Computed values

Co1 Fe1 Nb2 Zr2 (P4212, no. 90)
functional: PET-OMat-S (machine-learned potential)
elastic constant C44: 29.82 GPa
Poisson's ratio (Voigt–Reuss–Hill average): 0.423
longitudinal sound speed in the polycrystalline material: 4.644 km/s
aggregate shear-wave velocity V_S: 1.693 km/s
θ_D from the mean sound velocity: 222.6 K

HfTaNb2Ni4Si8 (I4mm), spins ferromagnetic
functional: PBEsol
electronic density of states near the Fermi level (within about 0.4 eV): 0.582 states/eV per atom
spin polarization near E_F: -1.52 %
maximum local spin moment: 0.078 Bohr magnetons